AlIn3P3As in Amm2
functional: DFT-PBEsol
energy of mixing from In4P3As and Al4P3As in the Amm2 structure: 19.74 meV/atom